First-principles data

1. Na1 Pb1 Sb1 (P4/nmm): PET-OMat-S (machine-learned potential) elastic stiffness c44 1.47 GPa, Poisson's ratio νH in the Hill approximation 0.440
2. RbZn4P2As (P4/mmm): PET-OMat-S (machine-learned potential) elastic stiffness c44 8.65 GPa, Poisson's ratio νH in the Hill approximation 0.293, longitudinal sound speed in the polycrystalline material 3.682 km s⁻¹, polycrystalline transverse sound velocity 1.993 km s⁻¹, elastic Debye temperature θD 235.6 K
3. Cs2 H6 Sn1 (P-3m1): MACE-MPA-0 (machine-learned potential) elastic stiffness c44 4.24 GPa, Poisson's ratio νH in the Hill approximation 0.328, longitudinal sound speed in the polycrystalline material 2.451 km s⁻¹, polycrystalline transverse sound velocity 1.239 km s⁻¹, elastic Debye temperature θD 153.2 K
4. ordered Cd0.5Zn0.5GeBi2 (I-4): PET-OMat-S (machine-learned potential) elastic stiffness c44 15.18 GPa, Poisson's ratio νH in the Hill approximation 0.348, longitudinal sound speed in the polycrystalline material 2.699 km s⁻¹, polycrystalline transverse sound velocity 1.304 km s⁻¹, elastic Debye temperature θD 133.6 K
5. Cd2 Si1 (Fm-3m): HSE elastic stiffness c44 25.74 GPa, Poisson's ratio νH in the Hill approximation 0.321, longitudinal sound speed in the polycrystalline material 3.812 km s⁻¹, polycrystalline transverse sound velocity 1.956 km s⁻¹, elastic Debye temperature θD 231.8 K
6. Hf2 S4 Se2 Zr1 (P3m1): MACE-MPA-0+D3(BJ) (machine-learned potential) elastic stiffness c44 8.25 GPa, Poisson's ratio νH in the Hill approximation 0.247
7. Ba1 Bi1 O6 V1 (P312): PET-OMAD-S (machine-learned potential) elastic stiffness c44 29.09 GPa, Poisson's ratio νH in the Hill approximation 0.338, longitudinal sound speed in the polycrystalline material 4.526 km s⁻¹, polycrystalline transverse sound velocity 2.241 km s⁻¹, elastic Debye temperature θD 300.2 K
8. CoGaGe (F-43m): HISS elastic stiffness c44 47.19 GPa, Poisson's ratio νH in the Hill approximation 0.371, longitudinal sound speed in the polycrystalline material 5.207 km s⁻¹, polycrystalline transverse sound velocity 2.358 km s⁻¹, elastic Debye temperature θD 327.4 K
9. Cu1 Hg2 Sc1 Se4 (I-4): SevenNet-l3i5 (machine-learned potential) elastic stiffness c44 16.54 GPa, Poisson's ratio νH in the Hill approximation 0.379, longitudinal sound speed in the polycrystalline material 3.154 km s⁻¹, polycrystalline transverse sound velocity 1.394 km s⁻¹, elastic Debye temperature θD 154.6 K
10. Al3 Rh1 Ti2 (P3m1): PET-OMAD-S (machine-learned potential) elastic stiffness c44 42.52 GPa, Poisson's ratio νH in the Hill approximation 0.343, longitudinal sound speed in the polycrystalline material 5.737 km s⁻¹, polycrystalline transverse sound velocity 2.803 km s⁻¹, elastic Debye temperature θD 375.2 K
11. ordered YOCl0.5Br0.5 (P4mm): MACE-MPA-0 (machine-learned potential) (remark: doubtful: it relaxed to a cell whose proportions differ from the given one's by over 8%) elastic stiffness c44 9.42 GPa, Poisson's ratio νH in the Hill approximation 0.227, longitudinal sound speed in the polycrystalline material 3.789 km s⁻¹, polycrystalline transverse sound velocity 2.251 km s⁻¹, elastic Debye temperature θD 269.7 K
12. Zr2Ir3Al2 (R-3m): PET-OMat-S (machine-learned potential) elastic stiffness c44 35.84 GPa, Poisson's ratio νH in the Hill approximation 0.367, longitudinal sound speed in the polycrystalline material 4.612 km s⁻¹, polycrystalline transverse sound velocity 2.112 km s⁻¹, elastic Debye temperature θD 272.0 K